{"compound": "cubic CdO₂", "method": "MACE-MPA-0 (machine-learned potential)", "bulk modulus [GPa]": 109}
{"compound": "TiAu8", "space_group": "I4/mmm", "method": "EAM (force field)", "bulk modulus [GPa]": 156}
{"compound": "Au₂Cu₄MgZn", "space_group": "C222, No. 21", "method": "PET-MAD-S 1.6 (machine-learned potential)", "bulk modulus [GPa]": 117}
{"compound": "BaSrIn₂P₂", "space_group": "Imma, No. 74", "method": "PET-MAD-S 1.6 (machine-learned potential)", "bulk modulus [GPa]": 35}
{"compound": "ThNpO2Se2", "space_group": "Imma", "method": "MACE-MPA-0 (machine-learned potential)", "bulk modulus [GPa]": 100}
{"compound": "EuFe₂Si₂", "space_group": "I4/mmm, No. 139", "method": "GGA-PBEsol", "remark": "doubtful", "bulk modulus [GPa]": 117}
{"compound": "NaAg2PS4", "space_group": "I-42m", "method": "PET-OMat-S (machine-learned potential)", "bulk modulus [GPa]": 42}
{"compound": "Ba3Sr3ZrO8", "space_group": "C2/m", "method": "r²SCAN", "bulk modulus [GPa]": 85}